Calculated properties

Formula, System, Method, Remark, Result
dissociation of adsorbed H2O2 into adsorbed OOH and H on Cl-precovered Mo(110) (8.9 Cl atoms per nm²), slab cell with a surface area of 1.12 nm², harmonic transition-state theory on rev-vdW-DF2, "this method missed its lab check on clean surfaces' barriers; an adsorbed state may be short-lived; only a state on top of the layer, and a chemisorbed one may have been missed; only an estimate, as no saddle converged; may be too fast, as any rise to the separated fragments isn't counted; a reactant or product has no intact minimum", "log10(k_1/s⁻¹), forward step, T = 200 °C 3.2; log10(k_1/s⁻¹), forward step, T = 300 °C 4.6; log10(k_1/s⁻¹), forward step, T = 400 °C 5.5"
reaction Ru(CH3C(O)CHC(CH2)O)(acac)(CO)2* → Ru(acac)(CO)2* + CH3C(O)CHC(CH2)O* on Ru(0001), acac: acetylacetonate, harmonic transition-state theory on r2SCAN+rVV10//rev-vdW-DF2, "the same calculation in rev-vdW-DF2 missed its lab check on barriers; the barrier may be far too high, as the top wasn't joined to the reactant; no saddle, as the path falls straight to the products", "log10(k_1/s⁻¹), forward step, T = 200 °C 6.7; log10(k_1/s⁻¹), forward step, T = 300 °C 7.7; log10(k_1/s⁻¹), forward step, T = 400 °C 8.5"
the reaction SiHCl3* → SiHCl2* + Cl* on Co/Si-terminated CoSi(100) precovered with 2.6 acac per nm², "1.56 nm² cell, acac: acetylacetonate", harmonic transition-state theory on rev-vdW-DF2, this method missed its lab check on clean surfaces' barriers; a lower path may have been missed; DFT didn't follow the whole path, "log10(k_1/s⁻¹), forward step, T = 200 °C -0.5; log10(k_1/s⁻¹), forward step, T = 300 °C 1.5; log10(k_1/s⁻¹), forward step, T = 400 °C 3.0; log10(k_rev/s⁻¹) at 300 °C, per site at unit coverages -3.8; log10 of the reactive sticking probability at 300 °C, assuming no blocking by the layer -10.3"
CF3C(O)O(a) → CF3CO(a) + O(a) on the Rh(100) facet, -, harmonic transition-state theory on RPBE//rev-vdW-DF2, -, "log10(k_1/s⁻¹), forward step, T = 200 °C 0.1; log10(k_1/s⁻¹), forward step, T = 300 °C 2.3; log10(k_1/s⁻¹), forward step, T = 400 °C 3.8; log10(k_rev/s⁻¹) at 300 °C, per site at unit coverages 4.8"
"elementary step NH3(ads) + F(ads) → NH2(ads) + HF(ads) on η2-CuAl(001) (Al/Cu termination, axes b < c < a)", -, harmonic transition-state theory on RPBE//rev-vdW-DF2, a lower minimum lies just before the saddle, "lg(k_f/s⁻¹) at 200 °C, site-normalised, unit coverages -6.8; lg(k_f/s⁻¹) at 300 °C, site-normalised, unit coverages -3.5; lg(k_f/s⁻¹) at 400 °C, site-normalised, unit coverages -1.2"
the reaction SiHBr3* → SiBr3* + H* on Mo/Si-terminated tetragonal MoSi2(110), -, harmonic transition-state theory on RPBE//rev-vdW-DF2, it probably has a faster way to split; the saddle is mainly another motion than the bond's breaking, "log10(k_1/s⁻¹), forward step, T = 200 °C 11.9; log10(k_1/s⁻¹), forward step, T = 300 °C 12.0; log10(k_1/s⁻¹), forward step, T = 400 °C 12.0; log10(k_rev/s⁻¹) at 300 °C, per site at unit coverages 9.8; log10 of the fraction of gas-phase collisions with the surface that lead to reaction at 300 °C 0.0"
reaction Ir(CH2CHCHCH2)(Cp)* → Ir(CH2CHCHCH2)* + (Cp)* on Ir(100), -, harmonic transition-state theory on r2SCAN+rVV10//rev-vdW-DF2, the same calculation in rev-vdW-DF2 missed its lab check on barriers; no saddle was found on the path, "log10(k_1/s⁻¹), forward step, T = 200 °C 10.1; log10(k_1/s⁻¹), forward step, T = 300 °C 10.6; log10(k_1/s⁻¹), forward step, T = 400 °C 11.0; log10(k_rev/s⁻¹) at 300 °C, per site at unit coverages -29.4; log10 of the fraction of gas-phase collisions with the surface that lead to reaction at 300 °C 0.0"
the reaction SiCl2F* → SiCl2* + F* on Si-terminated ZrSi2(021) (axes c < a < b), -, harmonic transition-state theory on optB88-vdW//rev-vdW-DF2, the same calculation in rev-vdW-DF2 missed its lab check on barriers, "log10(k_1/s⁻¹), forward step, T = 200 °C 2.6; log10(k_1/s⁻¹), forward step, T = 300 °C 4.3; log10(k_1/s⁻¹), forward step, T = 400 °C 5.5; log10(k_rev/s⁻¹) at 300 °C, per site at unit coverages 3.8"
surface reaction MoCl5(ads) + SiI3(ads) → MoCl4(ads) + SiClI3(ads) on Si-terminated Mo5Si3(110), -, harmonic transition-state theory on r2SCAN+rVV10//rev-vdW-DF2, the same calculation in rev-vdW-DF2 missed its lab check on barriers; the saddle has no imaginary mode on a rigid slab; further bonds break past the saddle, "lg(k_f/s⁻¹) at 200 °C, site-normalised, unit coverages 3.4; lg(k_f/s⁻¹) at 300 °C, site-normalised, unit coverages 4.9; lg(k_f/s⁻¹) at 400 °C, site-normalised, unit coverages 6.0"
the reaction HN(CH3)2* → N(CH3)2* + H* on Al-terminated D023-ZrAl3(110), -, harmonic transition-state theory on r2SCAN+rVV10//rev-vdW-DF2, the same calculation in rev-vdW-DF2 missed its lab check on barriers, "log10(k_1/s⁻¹), forward step, T = 200 °C 3.2; log10(k_1/s⁻¹), forward step, T = 300 °C 5.0; log10(k_1/s⁻¹), forward step, T = 400 °C 6.3; log10(k_rev/s⁻¹) at 300 °C, per site at unit coverages -1.5; log10 of the fraction of gas-phase collisions with the surface that lead to reaction at 300 °C -0.7"
dissociation of adsorbed SiHI into adsorbed SiI and H on the Si/Ti-terminated Ti5Si3(0001) surface, -, harmonic transition-state theory on RPBE//rev-vdW-DF2, the program warned about an electronic state, "log10(k_1/s⁻¹), forward step, T = 200 °C 3.3; log10(k_1/s⁻¹), forward step, T = 300 °C 5.0; log10(k_1/s⁻¹), forward step, T = 400 °C 6.3; log10(k_rev/s⁻¹) at 300 °C, per site at unit coverages 0.2"
reaction Ti(CH3CH(CH2)CH3)CpCl2* + H* → TiCpCl2* + CH3CH(CH3)CH3* on Al-terminated Al3Ti(110), -, harmonic transition-state theory on optB88-vdW//rev-vdW-DF2, "the same calculation in rev-vdW-DF2 missed its lab check on barriers; an adsorbate's ring lies on the surface, and has nearly left its metal", "lg(k_f/s⁻¹) at 200 °C, site-normalised, unit coverages 5.1; lg(k_f/s⁻¹) at 300 °C, site-normalised, unit coverages 6.5; lg(k_f/s⁻¹) at 400 °C, site-normalised, unit coverages 7.5"
decomposition of AlCl3* to AlCl2* + Cl* over Al/Ni-terminated NiAl(110) in the presence of coadsorbed PF3 (3.2 nm⁻²), slab cell with a surface area of 0.94 nm², harmonic transition-state theory on optB88-vdW//rev-vdW-DF2, "the same calculation in rev-vdW-DF2 missed its lab check on clean surfaces' barriers; may be too fast, as any rise to the separated fragments isn't counted", "log10(k_1/s⁻¹), forward step, T = 200 °C 9.9; log10(k_1/s⁻¹), forward step, T = 300 °C 10.5; log10(k_1/s⁻¹), forward step, T = 400 °C 10.9; log10 of the reactive sticking probability at 300 °C, assuming no blocking by the layer 0.0"
"HfSi(210) surface reaction SiBr2* → SiBr* + Br* (Si-terminated slab, cell edges b < c < a)", -, harmonic transition-state theory on RPBE//rev-vdW-DF2, -, "log10(k_1/s⁻¹), forward step, T = 200 °C 11.6; log10(k_1/s⁻¹), forward step, T = 300 °C 11.8; log10(k_1/s⁻¹), forward step, T = 400 °C 11.9; log10(k_rev/s⁻¹) at 300 °C, per site at unit coverages 8.8; log10 of the fraction of gas-phase collisions with the surface that lead to reaction at 300 °C 0.0"
"RuF5(ads) → RuF4(ads) + F(ads) on Al-terminated RuAl(100), C2H5-precovered at 4.7 nm⁻²", slab cell with a surface area of 1.07 nm², harmonic transition-state theory on rev-vdW-DF2, "this method missed its lab check on clean surfaces' barriers; the layer rearranges into a higher form than its reference, and a lower one may exist; it may split as it lands; may be too fast, as any rise to the separated fragments isn't counted", "log10(k_1/s⁻¹), forward step, T = 200 °C 4.6; log10(k_1/s⁻¹), forward step, T = 300 °C 6.1; log10(k_1/s⁻¹), forward step, T = 400 °C 7.2"
the reaction SiH2CH2CHCH2* → SiHCH2CHCH2* + H* on Ni/Si-terminated NiSi(010) (axes b < a < c), -, harmonic transition-state theory on rev-vdW-DF2, this method missed its lab check on barriers, "log10(k_1/s⁻¹), forward step, T = 200 °C 11.3; log10(k_1/s⁻¹), forward step, T = 300 °C 11.7; log10(k_1/s⁻¹), forward step, T = 400 °C 11.9; log10(k_rev/s⁻¹) at 300 °C, per site at unit coverages 9.6"
the reaction NiCp(NO)* → Ni(cyclo[CCHCHCHCH])(NO)* + H* on Si-terminated NiSi2(111) precovered with 15.6 Si per nm², 1.15 nm² cell, harmonic transition-state theory on r2SCAN+rVV10//rev-vdW-DF2, "the same calculation in rev-vdW-DF2 missed its lab check on clean surfaces' barriers; the surface itself rearranges; may be too fast, as any rise to the separated fragments isn't counted", "log10(k_1/s⁻¹), forward step, T = 200 °C -7.0; log10(k_1/s⁻¹), forward step, T = 300 °C -3.6; log10(k_1/s⁻¹), forward step, T = 400 °C -1.2; log10 of the fraction of gas-phase collisions with the surface that lead to reaction at 300 °C -7.3"
bond scission in SiH2Cl2* giving SiHCl2* + H* on Si-terminated tetragonal WSi2(112) after adsorption of an additional 14.5 Si atoms nm⁻², slab cell with a surface area of 1.24 nm², harmonic transition-state theory on RPBE//rev-vdW-DF2, the surface itself rearranges; the layer rearranges into a lower form than its reference; an adsorbed state may be short-lived; the search may have missed a lower arrangement of the layer, "log10(k_1/s⁻¹), forward step, T = 200 °C 6.9; log10(k_1/s⁻¹), forward step, T = 300 °C 7.7; log10(k_1/s⁻¹), forward step, T = 400 °C 8.3"
dissociation of CH4* into CH3* and H* on the Si-terminated NbSi2(10-12) surface precovered with 15.6 Si atoms/nm², slab cell with a surface area of 1.53 nm², harmonic transition-state theory on rev-vdW-DF2, "this method missed its lab check on clean surfaces' barriers; an adsorbed state may be short-lived; the layer has a lower arrangement that the search missed; the layer is metastable; may be too fast, as any rise to the separated fragments isn't counted", "log10(k_1/s⁻¹), forward step, T = 200 °C -8.8; log10(k_1/s⁻¹), forward step, T = 300 °C -5.5; log10(k_1/s⁻¹), forward step, T = 400 °C -3.1"
reaction CH* → C* + H* on Al-terminated γ-TiAl(110) precovered with 15.3 Al per nm², slab cell with a surface area of 1.37 nm², harmonic transition-state theory on RPBE//rev-vdW-DF2, -, "log10(k_1/s⁻¹), forward step, T = 200 °C -2.0; log10(k_1/s⁻¹), forward step, T = 300 °C 0.7; log10(k_1/s⁻¹), forward step, T = 400 °C 2.6; log10(k_rev/s⁻¹) at 300 °C, per site at unit coverages -1.4"
the reaction MoO2Cl* → MoOCl* + O* on Si-terminated Mo3Si(110) precovered with 8.9 O per nm², 1.35 nm² cell, harmonic transition-state theory on optB88-vdW//rev-vdW-DF2, "the same calculation in rev-vdW-DF2 missed its lab check on clean surfaces' barriers; the surface itself rearranges; the layer rearranges into a higher form than its reference, and a lower one may exist; the layer has a lower arrangement that the search missed; the barrier may be far too high, as the path may not begin at the reactant's lowest pose", "log10(k_1/s⁻¹), forward step, T = 200 °C 6.0; log10(k_1/s⁻¹), forward step, T = 300 °C 7.2; log10(k_1/s⁻¹), forward step, T = 400 °C 8.1"
SiBr2I_ad → SiBr2_ad + I_ad on the (010) facet of ScSi terminated by both Sc and Si (axis lengths c < a < b), -, harmonic transition-state theory on r2SCAN+rVV10//rev-vdW-DF2, the same calculation in rev-vdW-DF2 missed its lab check on barriers; the saddle is mainly another motion than the bond's breaking; further bonds break past the saddle, "log10(k_1/s⁻¹), forward step, T = 200 °C 11.3; log10(k_1/s⁻¹), forward step, T = 300 °C 11.5; log10(k_1/s⁻¹), forward step, T = 400 °C 11.7; log10(k_rev/s⁻¹) at 300 °C, per site at unit coverages -1.0"
"SiH3N(CH3)2(ads) → SiH2N(CH3)2(ads) + H(ads) on Si-terminated CoSi2(111), N(CH3)2-precovered at 3.6 nm⁻²", slab cell with a surface area of 1.12 nm², harmonic transition-state theory on r2SCAN+rVV10//rev-vdW-DF2, "the same calculation in rev-vdW-DF2 missed its lab check on clean surfaces' barriers; may be too fast, as any rise to the separated fragments isn't counted", "log10(k_1/s⁻¹), forward step, T = 200 °C 3.8; log10(k_1/s⁻¹), forward step, T = 300 °C 5.1; log10(k_1/s⁻¹), forward step, T = 400 °C 6.1; log10 of the reactive sticking probability at 300 °C, assuming no blocking by the layer -7.1"
elementary step CH3C(CH)O* + * → CH3CO* + CH* on Pt(111), -, harmonic transition-state theory on optB88-vdW//rev-vdW-DF2, the same calculation in rev-vdW-DF2 missed its lab check on barriers, "log10(k_1/s⁻¹), forward step, T = 200 °C 3.8; log10(k_1/s⁻¹), forward step, T = 300 °C 5.4; log10(k_1/s⁻¹), forward step, T = 400 °C 6.5; log10(k_rev/s⁻¹) at 300 °C, per site at unit coverages -0.2"
the reaction Ti(N(CH3)2)4* → Ti(CH3NCH2)(N(CH3)2)3* + H* on Si-terminated C54-TiSi2(111) precovered with 8.8 Cl per nm², 1.82 nm² cell, harmonic transition-state theory on optB88-vdW//rev-vdW-DF2, "the same calculation in rev-vdW-DF2 missed its lab check on clean surfaces' barriers; the surface itself rearranges; an adsorbed state may be short-lived; only a state on top of the layer, and a chemisorbed one may have been missed; the layer has a lower arrangement that the search missed; the layer rearranges into a higher form than its reference, and a lower one may exist; may include a further rebuilding of the surface; may be too fast, as any rise to the separated fragments isn't counted", "log10(k_1/s⁻¹), forward step, T = 200 °C -6.9; log10(k_1/s⁻¹), forward step, T = 300 °C -4.1; log10(k_1/s⁻¹), forward step, T = 400 °C -2.2"